[BEEF-vdW on rev-vdW-DF2 geometries] hydroxylated α-Al2O3(0001), with 15.3 bridging OH per nm², ordered monolayer of the aminosilane C10H16F9NSi (O-H* + R-SiMe2(NMe2) → O-SiMe2R* + HNMe2, R = 1H,1H,2H,2H-perfluorohexyl), 2.56 molecules per nm², 2 per cell (remark: not checked against measurements): reaction energy per molecule (from the uncoated surface and the gas, negative if favourable) = -0.43 eV
[ωB97X-D3(BJ)] transition state of the gas-phase ligand exchange VOCl3 + Al(N(CH3)2)3 → VO(N(CH3)2)Cl2 + Al(N(CH3)2)2Cl, singlet PES, step 1/2: Al-Cl distance (bond that the reaction forms) = 3.06 Å, Al-Cl Mayer bond order (bond that the reaction forms) = 0.09
[r²SCAN+rVV10] (0001) face of beta-Si₃N₄ carrying 6.0 NH₂ sites and 6.0 NH sites per nm², band of the symmetric C-H stretch of CH3 bonded to O (2 modes per cell) at the reacting site after the step N-H* + SiPh(OMe)3 → N-SiPh(OMe)2* + MeOH, 1.5 nm² per periodic cell (remark: such values missed their lab check in r2SCAN+rVV10; the product may have lower forms): harmonic wavenumber (intensity-weighted mean) = 2982 cm-1, anharmonic wavenumber (Morse estimate) = 2850 cm-1, harmonic wavenumber with D in place of H = 2136 cm-1
[r²SCAN on HSE06 geometries] monoclinic hafnium oxide, tin dopant on a hafnium site neighboring a magnesium dopant on a hafnium site, charge -1, spin 1/2, about C1 symmetry, nucleus: O with 1 Sn at 2.04 Å and 2 Hf at 2.07 to 2.18 Å, 2.72 Å from the atom with the most spin (remark: this charge is never the stable one; in a test radical the isotropic part was over 25% off the all-electron value): isotropic ¹⁷O hyperfine coupling a = -10.4 MHz, axial ¹⁷O hyperfine coupling b (A∥ = a + 2b) = -9.65 MHz
[rev-vdW-DF2] gaseous Al2Cu2(OiPr)10, of the crystal in space group P21/c, Z = 2 (primitive cell), ordered model of a disordered structure: dipole moment = 1.02 D, mean Al-O bond length = 1.769 Å, mean Cu-O bond length = 1.960 Å, mean bridged Cu-Cu distance = 2.962 Å
[DFT (r2SCAN)] CdTe (F-43m) with Br on 6.25% of the Te sites (9.0×10²⁰ cm⁻³), periodic array of neutral dopants, at the undoped r2SCAN+rVV10 lattice, no spin-orbit coupling (remark: the same calculation in HSE06 missed its lab check): calculated change in the band gap on doping (between the host-like band edges) = -0.086 eV
[DFT (PBEsol)] zirconium disilicide (Cmcm, No. 63), randomly placed Si atoms on Zr sites, Zr-site fraction 35%, overall site fraction 11.8/100 (remark: the lattice partly rebuilt itself on relaxing; not fully relaxed): shortest distance from Zr to the nearest Zr = 3.36 Å, shortest distance from Zr to the nearest Si = 2.62 Å, shortest distance from Si to the nearest Si = 2.27 Å
[r²SCAN on HSE06 geometries] baddeleyite (zirconia), titanium dopant on a zirconium site neighboring a hafnium dopant on a zirconium site, charge -1, spin 1/2, about C1 symmetry, nucleus: O with 2 Zr at 2.01 to 2.12 Å and 1 Ti at 2.05 Å, 2.05 Å from the atom with the most spin: quadrupole coupling eQVzz/h of ¹⁷O = 0.69 MHz, net spin on the atom (in its Voronoi cell) = 0.015 electrons
[r²SCAN+rVV10] NH2 adsorbed on bare InAs(110), coverage 0.64 per nm², intact (remark: this method missed its lab check): adsorption energy (negative if bound) = -1.51 eV
[ωB97M-V//r²SCAN+rVV10] HfF₄(-111) slab, reaction HfH3* + F* + H2(g) → HfH4* + HF(g) at a top Hf atom (originally bonded to 6 F), 1.78 nm² slab cell (remark: not checked against measurements): reaction energy of the ligand's uptake = 2.18 eV
[DFT (r2SCAN)] silicon carbide (P6₃mc, No. 186), Mo on Si's site at the Si core of the Frank partial of vacancy type, 4H polytype, b = 1/4[0001], ξ along ⟨11-20⟩, faulted (0001) plane, lowest-energy core among those searched, 12.3 Å line length per defect (remark: this method missed its lab check in Si): binding energy to the dislocation (positive if they attract, charge 0) = 1.42 eV, binding energy to the dislocation (positive if they attract, charge +2) = 1.57 eV, binding energy to the dislocation (positive if they attract, charge +1) = 1.51 eV
[rev-vdW-DF2] elementary step cyclo[CH(SiH₃)CHCHCHCH]* → cyclo[CH(SiH₂)CHCHCHCH]* + H* on tetragonal MoSi₂(110) with mixed Mo/Si termination (remark: an earlier saddle may be higher): Si-H distance in the transition state (breaking bond) = 2.20 Å, magnitude of the transition state's imaginary frequency (rigid slab) = 122 cm-1, net Bader charge on the adsorbate in the transition state = -0.65 e, zero-point correction to the forward barrier = -0.07 eV